[r2SCAN] RhSi3V12 [Pmmm]: width of the hyperbolic frequency range = 0.00 eV, mean imaginary part of the interband dielectric function from 800 to 2500 nm = 65
[r2SCAN shifted to the HSE06 gap] KO8ScW2 [C2/c]: RI at 589 nm (vibration direction 64° from a) = 2.15, nb(589 nm) = 2.22, refractive index at 589 nm at 23° to the c axis = 2.23
[r2SCAN] Ag5Ga4In2 [C2/m]: L* value = 90, CIE a* = 0.00, colour coordinate b* = 1, CIELAB chroma C* = 1
[r2SCAN] Mg2CuIn2 [Ibam]: main component Vzz of the EFG tensor at Mg = -0.60 ×10²¹ V/m², ηQ(Mg) = 0.77, magnitude of the Mg quadrupole coupling constant = 2.87 MHz, max. NQR freq. (Mg) = 0.788 MHz, main component Vzz of the EFG tensor at Cu = 2.34 ×10²¹ V/m², ηQ(Cu) = 0.90
[r2SCAN] La3Hf2N6 [I4/mmm]: transport spin polarization = -97 %
[r2SCAN] Ag8Ga2In [C2/m]: G = 22.2 GPa, tensile modulus = 61.7 GPa, transverse contraction ratio = 0.39, density = 9.68 g/cm3, bulk modulus (K) = 94.3 GPa, universal elastic anisotropy (AU) = 2.8
[r2SCAN] La8CoSn2 [C2/m]: G = 17.6 GPa, tensile modulus = 46.3 GPa, transverse contraction ratio = 0.32, density = 6.85 g/cm3, bulk modulus (K) = 42.1 GPa, universal elastic anisotropy (AU) = 0.54
[r2SCAN+U] As2CoO4 [P42/m]: electron effective mass = 1.80 m_0